Computed values

With DFT (r2SCAN), we obtain for the (110) surface of AgCu5Zn4 [P4/mmm] (6.2 Å film) (remark: doubtful: the cells may differ in a second way, such as a distortion that only some of them made, so their differences needn't come from the stated change) a surface energy of 1.26 J/m².
With DFT-PBEsol, we obtain for monoclinic Ge2Sb2SeTe4 [Cm] a heat of formation of -0.09 eV atom⁻¹.
With hybrid DFT (HSE06), we obtain for Bi replacing Se in chalcopyrite CuGaSe2 (1 out of 16) (remark: doubtful: it includes the strain energy of another functional's geometry) a substitutional energy of 2.47 eV.
Calculations on a (110)-oriented surface of tetragonal VPd2Cu [P4/mmm] (3.8 Å thick) with PBEsol+SOC yield an electronic DOS in a window of about ±0.2 eV centered on the Fermi energy of 0.931 states/eV per atom, a largest local magnetic moment (spin contribution) of 1.705 μ_B and a largest orbital moment magnitude on any atom of 0.010 μ_B.
With DFT (r2SCAN), we obtain for Al substituting for Zn in RhPt2Zn4 [I4/mmm] (25% Al) an electronic DOS in a window of about ±0.4 eV centered on the Fermi energy of 0.245 states/eV per atom.
With HISS, we obtain for a (110)-oriented surface of tetragonal FePt4Pd [P4/mmm] (7.7 Å thick) an electronic DOS in a window of about ±0.2 eV centered on the Fermi energy of 0.302 states/eV per atom, a spin polarisation near the Fermi level of -13.35 % and a largest local magnetic moment (spin contribution) of 3.725 μ_B.
With r2SCAN+rVV10, we obtain for trigonal W2TiMoTe8 [P3m1] an electronic DOS in a window of about ±0.4 eV centered on the Fermi energy of 0.230 states/eV per atom.
Calculations on Ag substituting for W in WP2 [C2/m] (1 in 12) with WC yield an electronic DOS in a window of about ±0.4 eV centered on the Fermi energy of 0.340 states/eV per atom.